Calculated properties

When hexagonal SrO (No. 194) is calculated with PBEsol's bands and phonons, by Fröhlich's formula, the Fröhlich parameter max(α_e, α_h) is 5.6.